Nb$_{4}$Cu$_{3}$Rh (Pmmm, #47) | HSE06 | calculated band gap: 0.0 eV